With DFT-PBEsol, we obtain for the (11-20) surface of CoAgCu2Al6 (P3m1) (6.2 Å film) a mean distance to the nearest neighbour of 2.435 Å, a distance between the film's outermost nuclei of 4.531 Å and a shortest distance between two atoms of 2.324 Å.
With MACE-MPA-0 (machine-learned potential), we obtain for the (11-20) facet of wurtzite aluminum antimonide (4.4 Å film) a surface energy of 0.44 J/m2.
Calculations on a sheet of V2O2ClBr (Pmm2) (2 layers) with LDA+U (remark: doubtful) yield an ionization energy of 6.37 eV.
Calculations on the (10-10) facet of wurtzite magnesium telluride (P63mc, no. 186) (12.0 Å film) with DFT-PBE yield an ionization energy of 5.81 eV.
With PBE0@PBE, we obtain for the (010) facet of Na2CdSnSe4 (C2/m, no. 12) (4.0 Å film) an electron affinity of 2.94 eV.
With PBEsol+D3(BJ), we obtain for the (11-20) facet of ordered Hg0.5Zn0.5Se0.5Te0.5 (P3m1, no. 156) (12.9 Å film) a computed band gap of 0.69 eV.
Calculations on a freestanding sheet of InGa5S6 with PW91 (remark: doubtful: it includes the strain energy of another functional's geometry) yield an energy of mixing from InS and GaS as such sheets of 7.574 meV/atom.
With DFT (LDA), we obtain for a freestanding sheet of cadmium(II) chloride (CdCl2) (R-3m, no. 166) (3 layers) an electron affinity of 4.35 eV.
Calculations on a neutral Sn-on-S antisite in SnGeSSe (R3m) (28-atom cell, from the pure elements) with DFT-PBEsol (remark: doubtful) yield a formation energy of 1.90 eV.
Calculations on substitutional gallium on the silicon site (Ga_Si) (14-fold site) in TiTaSi4 (F222, no. 22) (1 in 24) with DFT-PBEsol yield a substitution energy of 0.42 eV.
Calculations on the (11-20) surface of Ga4P2AsSb (R3m) (8.1 Å film) with PBE+D3 yield an ionization energy of 4.90 eV.
With DFT-PBE, we obtain for SrTl (P4/mmm, no. 123) (under +2.4% of biaxial strain in the (001) plane) a density of states within about 0.4 eV of the Fermi level of 0.573 states/eV per atom.
Calculations on a sheet of SnSSe (P63mc) (4 layers) with r²SCAN+rVV10 (remark: doubtful) yield an electron affinity of 5.95 eV.
With DFT (LDA), we obtain for Ta substituting for W (site 3 of 3) in W2S3Se (P-6m2) (8.33% Ta) a computed widest gap near the Fermi level of 0.675 eV and a computed gap between filled and empty levels of 0.000 eV.
Calculations on a freestanding sheet of ordered Mg0.5Zn0.5Sn3O4 with PBE+D3 (remark: doubtful) yield an electron affinity of 2.51 eV.
With DFT-r2SCAN, we obtain for the (100) facet of ordered Sn0.25Si0.75 (Pmn21, no. 31) (4.0 Å film, hydrogen-capped) an electron affinity of 2.95 eV.